Q: What does r2SCAN+rVV10 give for the reaction O-Sn(NMe2)(OH)2* + H2O → O-Sn(OH)3* + HNMe2 (co-reactant's ligand exchange; following O-H* + Sn(NMe2)4 → O-Sn(NMe2)3* + HNMe2 and then O-Sn(NMe2)3* + H2O → O-Sn(NMe2)2(OH)* + HNMe2 and then O-Sn(NMe2)2(OH)* + H2O → O-Sn(NMe2)(OH)2* + HNMe2; the grafted Sn is bonded to one O of the surface) on SiO2(101) (α-cristobalite, 4.9 single silanols/nm²) (1.63 nm² cell) (remark: charges from the smooth valence density)?
A: The Bader charge of the reacting Sn atom at the transition state is 2.42 e, the Bader charge of the reacting N atom at the transition state is -1.24 e, the Bader charge of the reacting O atom at the transition state is -1.28 e and the Bader charge of the reacting H atom at the transition state is 0.58 e.